Computed values

* amorphous Ge27As20Te53: r²SCAN with HSE06's shift (remark: a learned potential made the glass; this method failed a lab check: Tauc gap, between like materials) theoretical optical band gap E$_g$ from the Tauc plot 0.523 eV
* amorphous (Al$_2$O$_3$)$_{0.379}$(SiO$_2$)$_{0.386}$(HfO$_2$)$_{0.234}$: r²SCAN with HSE06's shift (remark: a learned potential made the glass) theoretical optical band gap E$_g$ from the Tauc plot 6.12 eV, index of refraction (n) for 633 nm light 1.706
* amorphous Hf34Y27Si21Sr18 oxide: r²SCAN with HSE06's shift (remark: a learned potential made the glass) theoretical optical band gap E$_g$ from the Tauc plot 5.74 eV, index of refraction (n) for 633 nm light 1.887
* amorphous Si$_{0.58}$Al$_{0.33}$Sr$_{0.09}$O$_{1.122}$N$_{0.415}$: r²SCAN with HSE06's shift (remark: a learned potential made the glass) theoretical optical band gap E$_g$ from the Tauc plot 5.43 eV, index of refraction (n) for 633 nm light 1.707